1. clean Si(100)-p(2×2) with buckled dimers, one impact of a neutral 5 eV H atom, perpendicular incidence, nominal impact point 0.1 Å from the topmost Si, incidence axis 0.10 Å from Si in the top layer and 1.82 Å from Si 1.4 Å below that layer, Ts = 0 K, depth zero at the host's topmost atom and increasing into the bulk: r2SCAN molecular dynamics (remark: one trajectory, not a mean) kinetic energy of the slab (at 0.3 fs) 0.00 eV, kinetic energy of the slab (at 2.3 fs) 0.00 eV, kinetic energy of the slab (at 4.1 fs) 0.00 eV, kinetic energy of the slab (at 5.8 fs) 0.01 eV, kinetic energy of the slab (at 6.9 fs) 0.22 eV, kinetic energy of the slab (at 8.7 fs) 1.05 eV
2. clean W(110) surface, one impact of a neutral 15 eV Ar atom, perpendicular impact on a slab at 0 K, lateral offsets of 0.87 Å from an uppermost W and 0.84 Å from W lying 2.1 Å below the top, depth positive below the highest host atom: r2SCAN molecular dynamics (remark: one trajectory, not a mean) kinetic energy of the slab (at 1.3 fs) 0.00 eV, kinetic energy of the slab (at 8.9 fs) 0.00 eV, kinetic energy of the slab (at 16.6 fs) 0.00 eV, kinetic energy of the slab (at 24.4 fs) 0.00 eV, kinetic energy of the slab (at 32.9 fs) 0.17 eV, kinetic energy of the slab (at 37 fs) 0.98 eV
3. clean Pt(111) surface, one impact of a neutral 6.8 eV Xe atom, θi = 30° from the normal, impact parameters b1 = 1.00 Å and b2 = 1.90 Å (both top-layer Pt), Ts = 0 K, depth = 0 at the topmost host atom, negative above: r2SCAN molecular dynamics (remark: one trajectory, not a mean) kinetic energy of the slab (at 118.4 fs) 2.31 eV, kinetic energy of the slab (at 160.4 fs) 2.04 eV, kinetic energy of the slab (at 196.4 fs) 1.81 eV, kinetic energy of the slab (at 232.4 fs) 1.75 eV, kinetic energy of the slab (at 304.4 fs) 1.70 eV, kinetic energy of the slab (at 340.4 fs) 2.16 eV